{"compound": "rhombohedral Sc₈N₅", "space_group": "R3̄m, rhombohedral", "system": "neutral scandium vacancy (VSc) (site 1 of 4), Sc-rich environment, 52 atoms per supercell", "method": "PET-OMat-S (machine-learned potential)", "E_form [eV]": 2.97}
{"compound": "CaTa2O6", "space_group": "C2/m", "system": "neutral Ta vacancy, 36-atom cell", "method": "GW (G0W0 from r²SCAN)", "calculated widest DOS gap near the Fermi level E_F [eV]": 3.135, "calculated highest occupied to lowest unoccupied eigenvalue gap [eV]": 1.637, "experimental value": "undoped CaTa2O6 (phase not stated): band gap = 4.0 eV"}
{"compound": "monoclinic Sc₂TaC₂", "space_group": "C2/c, monoclinic", "method": "PET-OMat-S (machine-learned potential)", "heat of formation [eV/atom]": -0.63}
{"compound": "monoclinic H₂MnPCO₆", "space_group": "C2/m, monoclinic", "method": "r²SCAN", "unit-cell parameter a [angstrom]": 5.989, "cell length b [angstrom]": 14.99, "c-axis lattice parameter [angstrom]": 5.515}
{"compound": "juangodoyite Na₂CuC₂O₆", "space_group": "P2₁/c, monoclinic", "method": "r²SCAN", "max. atomic spin moment m_s [μB]": 0.667}
{"compound": "tetragonal IrRh₂Zn", "space_group": "I4̄m2, tetragonal", "system": "(100)-oriented surface, t_film = 7.6 Å", "method": "r²SCAN", "work function φ [eV]": 4.95}
{"compound": "monoclinic Mo₂P₃As", "space_group": "Cm, monoclinic", "system": "(010)-oriented surface, t_film = 9.4 Å", "method": "DFT-LDA", "remark": "doubtful: it includes the strain energy of another functional's geometry", "surface energy γ [J/m2]": 2.58}
{"compound": "monoclinic Hf₃Ta₂Se₁₀", "space_group": "C2/m, monoclinic", "method": "r²SCAN+D3(BJ)", "unit-cell parameter a [angstrom]": 31.55, "cell length b [angstrom]": 3.636, "c-axis lattice parameter [angstrom]": 6.223, "density [g/cm3]": 7.849, "mean nearest-neighbour (NN) spacing [angstrom]": 2.621, "angle β between the conventional lattice vectors a and c [degrees]": 90.28}
{"compound": "tetragonal Cr₃MnGa₂", "space_group": "P4mm, tetragonal", "method": "DFT-LDA", "electronic DOS in a window of about ±0.4 eV centered on the Fermi energy [states/eV per atom]": 0.814}
{"compound": "orthorhombic Cd₄MgHgZn₂Te₈", "space_group": "Imm2, orthorhombic", "method": "HSE", "mean interatomic distance between magnesium and its 4 nearest neighbouring atoms [angstrom]": 2.776}
{"compound": "trigonal Pt₃CuAl₆", "space_group": "P3m1, trigonal", "system": "(112̄0)-oriented surface, t_film = 6.3 Å", "method": "HSE03", "remark": "doubtful", "electronic DOS in a window of about ±0.2 eV centered on the Fermi energy [states/eV per atom]": 0.352}
{"compound": "MoRh2Al", "space_group": "P4/mmm", "method": "r²SCAN", "unit-cell parameter a [angstrom]": 2.823, "c-axis lattice parameter [angstrom]": 6.949}
{"compound": "trigonal Nb₂CN", "space_group": "P3m1, trigonal", "method": "r²SCAN+SOC", "electronic DOS in a window of about ±0.2 eV centered on the Fermi energy [states/eV per atom]": 0.353}
{"compound": "Ta2Co2Al", "space_group": "P4/mbm", "system": "(100) surface, 10.2 Å film", "method": "OFR2", "electronic DOS in a window of about ±0.2 eV centered on the Fermi energy [states/eV per atom]": 0.778}
{"compound": "monoclinic Cs₅Br₃I₂", "space_group": "C2/m, monoclinic", "system": "neutral iodine self-interstitial (Iᵢ), 30-atom host supercell, chemical potentials taken from the elemental phases", "method": "GGA-PBEsol", "E_form [eV]": 0.45}
{"compound": "YAlN2", "space_group": "Pna21", "method": "GGA-PBEsol", "isotropic aggregate V_S [km/s]": 3.452, "θ_D from elastic constants [K]": 484.0}